Simulation summary

formula & symmetry & system & method & result \\
\hline
monoclinic Tl$_{2}$BiSbTe$_{4}$ & P2/m, monoclinic & - & r²SCAN+rVV10 & electric field gradient V$_{zz}$ at Bi -0.99 ×10²¹ V/m²; η$_{Q}$(Bi) 0.93; Bi NQCC (absolute value) 10.1 MHz; highest zero-field quadrupole resonance frequency of the Bi nuclei 1.56 MHz; electric field gradient V$_{zz}$ at Sb -0.82 ×10²¹ V/m²; η$_{Q}$(Sb) 0.82 \\
monoclinic Hf$_{4}$NiAuP$_{2}$ & Pm, monoclinic & Au-197 Moessbauer spectrometry & r²SCAN & electric quadrupole splitting at the gold nucleus 3.41 mm/s; electric field gradient V$_{zz}$ at Au 28.1 ×10²¹ V/m²; η$_{Q}$(Au) 0.96 \\
tetragonal Fe$_{2}$AlSi & P4/mmm, tetragonal & - & r²SCAN & Curie point temperature 19 K; magnetic ordering temperature in the mean-field approximation 21 K; paramagnetic Curie temperature θ$_{p}$ 21 K \\
D019 WCo$_{3}$ & - & - & r²SCAN+SOC & anisotropy constant K 1.09 MJ/m³; magnetocrystalline anisotropy (MCA) 0.10 meV per magnetic atom \\
orthorhombic Zr$_{2}$NiIr & Amm2, orthorhombic & - & r²SCAN & Ir NQCC (absolute value) 468 MHz; highest zero-field quadrupole resonance frequency of the Ir nuclei 237 MHz \\
Mo2TeSe2S & P3m1 & holes & HSE06+SOC & absolute Seebeck coefficient S(T = 300 K) at doping level N = 1e+18 cm⁻³ 19 μV K⁻¹; absolute Seebeck coefficient S(T = 300 K) at doping level N = 1e+19 cm⁻³ 19 μV K⁻¹ \\
orthorhombic PtSnSe & Pca2$_{1}$, orthorhombic & - & GW (G₀W₀@r²SCAN) & theoretical E$_{gap}$ 0.57 eV \\
hexagonal manganese mononitride & P6$_{3}$/mmc, hexagonal & - & r²SCAN+SOC & anisotropy constant K 0.37 MJ/m³; magnetocrystalline anisotropy (MCA) 0.043 meV per magnetic atom \\
monoclinic Ba$_{2}$PdPt$_{2}$ & C2/c, monoclinic & - & r²SCAN & electric field gradient V$_{zz}$ at Pt 29.1 ×10²¹ V/m²; η$_{Q}$(Pt) 0.98 \\
HfZr2RhAu2Al3 & Amm2 & - & r²SCAN & electric field gradient V$_{zz}$ at Au -11.9 ×10²¹ V/m²; η$_{Q}$(Au) 0.24 \\
orthorhombic Co$_{4}$RhIr & Immm, orthorhombic & - & r²SCAN & electric field gradient V$_{zz}$ at Ir -4.21 ×10²¹ V/m²; η$_{Q}$(Ir) 0.09; Ir NQCC (absolute value) 83.0 MHz; highest zero-field quadrupole resonance frequency of the Ir nuclei 41.6 MHz \\
rhombohedral TiMoC$_{2}$ & R3m, rhombohedral & neutral Mo monovacancy, Mo-rich conditions & r²SCAN & defect formation energy 7.22 eV \\
orthorhombic EuThF$_{6}$ & Cmme, orthorhombic & - & r²SCAN+SOC & Eu orbital moment for magnetization along the b axis -0.005 μB; m$_{L}$(Eu) with spins along the c direction -0.003 μB \\
rhombohedral CuMgIn$_{4}$S$_{8}$ & R3m, rhombohedral & - & HSE06 & max abs(m) in Cu atomic spheres 0.51 μB; max abs(m) in S atomic spheres 0.12 μB \\
tetragonal HfTiCuAu & P4mm, tetragonal & Au-197 Moessbauer spectrometry & r²SCAN & electric quadrupole splitting at the gold nucleus -1.75 mm/s; electric field gradient V$_{zz}$ at Au -16.5 ×10²¹ V/m²; η$_{Q}$(Au) 0.00 \\
tetragonal Sr$_{2}$Ca$_{2}$Bi$_{2}$S & I4/mmm, tetragonal & CB electrons & HSE06+SOC & highest power factor normalised by the relaxation time at 600 K with a Seebeck coefficient of magnitude no less than 100 microvolts per K 9.2 ×10¹⁰ W/(m K² s); highest power factor normalised by the relaxation time at 900 K with a Seebeck coefficient of magnitude no less than 100 microvolts per K 22 ×10¹⁰ W/(m K² s) \\
orthorhombic MgAgAu & Imm2, orthorhombic & - & r²SCAN & η$_{Q}$(Mg) 0.27 \\
monoclinic CaMo$_{3}$(BO$_{3}$)$_{4}$ & C2, monoclinic & - & r²SCAN+U & square root of the a-axis mean-square displacement of B at 298 K 0.075 angstrom; RMS atomic displacement (B, b axis, 298 K) 0.068 angstrom; r.m.s. amplitude of thermal vibration of B along the c-axis at T = 298 K 0.070 angstrom; square root of the a-axis mean-square displacement of O at 298 K 0.090 angstrom; RMS atomic displacement (O, b axis, 298 K) 0.081 angstrom; r.m.s. amplitude of thermal vibration of O along the c-axis at T = 298 K 0.086 angstrom \\
triclinic BaAl$_{2}$SiS$_{6}$ & P1, triclinic & - & r²SCAN & one-dimensional rms displacement of Ba atoms at 298 K 0.144 angstrom; one-dimensional rms displacement of Al atoms at 298 K 0.098 angstrom; one-dimensional rms displacement of Si atoms at 298 K 0.093 angstrom; one-dimensional rms displacement of S atoms at 298 K 0.106 angstrom \\
orthorhombic Mg$_{2}$TiIr$_{2}$ & Cmmm, orthorhombic & - & r²SCAN & electric field gradient V$_{zz}$ at Ir 3.30 ×10²¹ V/m²; η$_{Q}$(Ir) 0.16; Ir NQCC (absolute value) 65.2 MHz; highest zero-field quadrupole resonance frequency of the Ir nuclei 32.7 MHz \\
monoclinic Y$_{8}$PtAg$_{2}$ & C2/m, monoclinic & - & r²SCAN & magnetic moment 0.00 μB/atom \\
SrAu2Sn2 & I4/mmm & - & r²SCAN & electric field gradient V$_{zz}$ at Au -12.0 ×10²¹ V/m²; η$_{Q}$(Au) 0.00 \\
rhombohedral BaAgF$_{6}$ & R$\bar{3}$m, rhombohedral & - & HSE06 & max abs(m) in Ag atomic spheres 0.44 μB \\
tetragonal CaIrGe$_{2}$Si & I4mm, tetragonal & - & r²SCAN & electric field gradient V$_{zz}$ at Ir -3.35 ×10²¹ V/m²; η$_{Q}$(Ir) 0.00 \\